Within r2SCAN, the (110) surface plane of In2GaAlS6 (No. 15) (8.3 Å thick film) is found to have an electron affinity of 4.3 eV. A Va_C× center (next to 1 V and 5 Zr) in Zr3V2C5 (No. 12) (30-atom host supercell) was studied in PBEsol, where its average DOS within approximately ±0.4 eV of the Fermi level equals 0.373 states/eV per atom. Within HSEsol, a 2D slab of Hf3S3Se2Te (No. 146) (layer count 1) is found to have an ionization energy of 5.9 eV. Within TPSS, a v_S× center in Hg2SO4 (mercurous sulfate) (No. 13) (28 atoms per supercell, pure elements as reference) (remark: doubtful: it includes the strain energy of another functional's geometry) is found to have a formation enthalpy of 7.7 eV. Within PET-OMat-S (machine-learned potential), the (11-20) surface plane of FeCo2Ni (No. 160) (6.2 Å thick film) is found to have a surface energy γ of 2.4 J m⁻². A Cl_Se center in Sc4BiTe2Se (No. 10) (1/4 substitution) was studied in HSE06, where its substitution energy E_sub equals 1.3 eV. Within optB88-vdW, Na5LiO6 (No. 155) (remark: doubtful: the cell and its end members may not have kept one structure) is found to have an enthalpy of mixing ΔH_mix from the P-6m2 end members LiO and NaO of 64.28 meV per atom. Within r2SCAN, HfTa3Pt4Si4 (Pm) is found to have an average distance between Hf and its 15 nearest neighbours of 2.995 Å and an average distance between Ta and its 15 nearest neighbours of 2.980 Å. The (101) surface of Zr2Ni2Au (P4/mbm) (10.4 Å film) was studied in vdW-DF-cx, where its vacuum work function equals 3.2 eV. Within PBEsol, the (010) surface of CaH2F4 (Fddd) (10.1 Å film) is found to have a calculated bandgap energy of 7.2 eV. The (110) surface plane of fluorite neptunium dioxide (5.6 Å thick film) was studied in HISS, where its ionization energy equals 5.1 eV. Within PBEsol, a 2D slab of Zr3TaSe8 is found to have an average DOS within approximately ±0.4 eV of the Fermi level of 0.322 states/eV per atom. Within r2SCAN, Ta3Pd (Cmmm) is found to have an average volume per atom of 17 Å3/atom. A Ge_Si center (next to 1 Si and 3 Sn) in ordered Sn0.6Si0.4 (No. 8) (1/12 substitution) was studied in MVS, where its average DOS within approximately ±0.4 eV of the Fermi level equals 0.046 states/eV per atom. Within r2SCAN, gamma-nickel orthosilicate is found to have a calculated widest gap in the density of states around E_F of 2.410 eV and a calculated HOMO-LUMO gap of 2.410 eV. Within r2SCAN, a Pb_Sn center in MgTl2SnTe4 (No. 121) (1/4 substitution) is found to have a lattice parameter a of 8.658 Å, a unit-cell edge length c of 7.222 Å, a doped-site bond distance d_avg, averaged over the 4 nearest neighbours of 2.878 Å and a relative change in mean atomic volume of 0.194 %. Within PET-OMat-S (machine-learned potential), Ti3Co3NiPtAl2 (No. 8) is found to have a bulk modulus B_0 of 161 GPa. Ni5Cu3In4 (No. 156) was studied in HSE06, where its average DOS within approximately ±0.4 eV of the Fermi level equals 0.360 states/eV per atom. A Hf_Ga center in alpha-gallium oxide (No. 167) (doped with 25% hafnium) was studied in LDA (remark: doubtful), where its net spin magnetisation per cell equals 0.129 Bohr magnetons and its maximum site-projected spin moment equals 0.039 Bohr magnetons. Within r2SCAN, Se substituting for As in K2CaMgAs2 (P-4m2) (1 in 8) is found to have a lattice parameter a of 4.829 Å, a unit-cell edge length c of 7.846 Å, a doped-site bond distance d_avg, averaged over the 4 nearest neighbours of 2.973 Å and a relative change in mean atomic volume of 2.205 %. The (11-20) surface plane of LaRuSbO6 (No. 149) (10.5 Å thick film) was studied in PBEsol, where its maximum site-projected spin moment equals 1.026 Bohr magnetons. Sc2Rh4ZnSn (No. 166) was studied in r²SCAN+rVV10, where its average volume per atom equals 15 Å3/atom. Within PBEsol, the (11-20) surface plane of RuCo3Cu (No. 160) (7.6 Å thick film) is found to have a vacuum work function of 4.5 eV. The (110) surface of Co5Si (P4/mmm) (7.3 Å film) was studied in HSE06 (remark: doubtful: the cells may be in different spin or electronic states, so their differences needn't come from the stated change), where its average DOS within approximately ±0.2 eV of the Fermi level equals 0.207 states/eV per atom, its degree of spin polarisation around E_F equals 23.44 % and its maximum site-projected spin moment equals 2.252 Bohr magnetons. Within rVV10, a 2D slab of Mg2MnI6 (No. 162) (layer count 1) is found to have an electron affinity of 4.2 eV. AgBS2 (No. 4) was studied in mTASK (remark: doubtful), where its harmonic mean of the directional hole effective masses equals 1.387 mₑ. Within revTPSS, Pb6Te3SeBr4 (No. 1) is found to have a calculated bandgap energy of 1.2 eV. A Mo_Nb× center (site 1 of 4) in Nb7Mo (No. 123) (32-atom host supercell) was studied in HSEsol, where its average DOS within approximately ±0.4 eV of the Fermi level equals 1.049 states/eV per atom. V5Mo7 (No. 12) was studied in PET-OMAD-S (machine-learned potential), where its lowest Γ-point phonon frequency excluding acoustic modes (imaginary reported as negative) equals 110.0 cm-1. Within vdW-DF3-opt2, Zr4Co3NiBi4 (No. 215) is found to have an average DOS within approximately ±0.4 eV of the Fermi level of 0.375 states/eV per atom and an enthalpy of mixing ΔH_mix from the F-43m end members ZrNiBi and ZrCoBi of 0.791 meV per atom. Within rVV10, the (001) surface plane of UAs (uranium arsenide) (No. 225) (14.2 Å thick film) (remark: doubtful) is found to have an average DOS within approximately ±0.2 eV of the Fermi level of 2.240 states/eV per atom and a degree of spin polarisation around E_F of 70.49 %. An As_Se center (site 1 of 7) in ordered PtSe1.75Te0.25 (No. 156) (1/21 substitution) was studied in r²SCAN+D3(BJ), where its substitution energy E_sub equals 0.2 eV.